[hybrid DFT (HSE06)] diamond cubic silicon, Au_Si-N_Si pair, lowest-energy configuration for each charge state (remark: the spin is unsure): defect relaxation volume for q = 0 = -18.0 Å^3, formation energy sensitivity to equibiaxial tensile strain in the (001) plane for the defect with charge 0, ∂E_form/∂ε = 138 meV/%, dE_f/dε for uniaxial stress ∥ [110] (ε > 0 in tension, q = 0, min. over orientations) = 15 meV/%, dE_f/dε for uniaxial stress ∥ [110] (ε > 0 in tension, q = 0, max. over orientations) = 115 meV/%
[DFT (r2SCAN)] sapphire (aluminium oxide), Hf_Al-N_O pair, lowest-energy configuration for each charge state (remark: not checked against measurements): relaxation volume in charge state -1 with the Fermi level at the valence band maximum = 14.3 Å^3, V_rel (q = -1, EF = CBM) = 6.4 Å^3
[DFT (r2SCAN)] ordered Hf₀.₅Zr₀.₅O₂ (space group Pc), La_Zr-Sc_Hf pair, chemically ordered alloy, most stable configuration at every charge state (remark: not checked against measurements): defect relaxation volume for q = 0 = 13.0 Å^3, formation energy sensitivity to equibiaxial tensile strain in the (001) plane for the defect with charge 0, ∂E_form/∂ε = -186 meV/%, dE_f/dε (uniaxial stress ∥ [100], tensile ε > 0, q = 0) = -72 meV/%
[DD-r2SCAN] monoclinic hafnium dioxide (space group P2₁/c), Rhᵢ center, lowest-energy configuration for each charge state (remark: not checked against measurements): relaxation volume in charge state +1 with the Fermi level at the valence band maximum = 10.2 Å^3, V_rel (q = +1, EF = CBM) = 11.4 Å^3, strain derivative of the defect formation energy, dE_f/dε, for biaxial tension in the (001) plane, q = +1, EF at the VBM = -219 meV/%, slope of defect formation energy vs. tensile strain, uniaxial stress along [100], charge +1, Fermi level at the valence band edge = -124 meV/%
[DFT (r2SCAN)] 4H-SiC (space group P63mc), F on C's site next to Ga on Si's site, in its lowest form at each charge (remark: not checked against measurements): relaxation volume in charge state +2 with the Fermi level at the valence band maximum = 7.4 Å^3, V_rel (q = +2, EF = CBM) = 8.1 Å^3, strain derivative of the defect formation energy, dE_f/dε, for biaxial tension in the (001) plane, q = +2, EF at the VBM = -234 meV/%, minimum ∂E_form/∂ε over orientations, uniaxial tension along [100] with lateral relaxation, charge state +2, Fermi level at Ev = -96 meV/%, max. dE_f/dε over orientations (uniaxial stress ∥ [100], tensile ε > 0, q = +2, EF = E_VBM) = -92 meV/%
[HSEsol] bixbyite yttrium(III) oxide, Ca_Y-F_O pair, lowest-energy configuration for each charge state (remark: not checked against measurements): defect relaxation volume for q = 0 = 2.3 Å^3, biaxial strain coefficient of the defect formation energy ((001) plane, tensile positive), lowest value over all orientations, charge state 0 = -31 meV/%, (dE_f/dε_∥)_max over orientations, (001) biaxial strain, tension positive, q = 0 = -16 meV/%, dE_f/dε for uniaxial stress ∥ [110] (ε > 0 in tension, q = 0, min. over orientations) = -14 meV/%, dE_f/dε for uniaxial stress ∥ [110] (ε > 0 in tension, q = 0, max. over orientations) = -3 meV/%
[hybrid DFT (HSE06)] 3C-gallium(III) phosphide, Ir_Ga center, lowest-energy configuration for each charge state (remark: the spin is unsure; not checked against measurements): defect relaxation volume for q = 0 = -5.4 Å^3, biaxial strain coefficient of the defect formation energy ((001) plane, tensile positive), lowest value over all orientations, charge state 0 = -47 meV/%, (dE_f/dε_∥)_max over orientations, (001) biaxial strain, tension positive, q = 0 = 74 meV/%, dE_f/dε for uniaxial stress ∥ [110] (ε > 0 in tension, q = 0, min. over orientations) = -91 meV/%, dE_f/dε for uniaxial stress ∥ [110] (ε > 0 in tension, q = 0, max. over orientations) = 46 meV/%
[DD-r2SCAN] hafnon (hafnium orthosilicate), Al_Si-B_Si pair, lowest-energy configuration for each charge state (remark: the pair may not be bound; not checked against measurements): relaxation volume in charge state -2 with the Fermi level at the valence band maximum = -0.7 Å^3, V_rel (q = -2, EF = CBM) = -8.4 Å^3, strain derivative of the defect formation energy, dE_f/dε, for biaxial tension in the (001) plane, q = -2, EF at the VBM = 44 meV/%, minimum ∂E_form/∂ε over orientations, uniaxial tension along [100] with lateral relaxation, charge state -2, Fermi level at Ev = 20 meV/%, max. dE_f/dε over orientations (uniaxial stress ∥ [100], tensile ε > 0, q = -2, EF = E_VBM) = 22 meV/%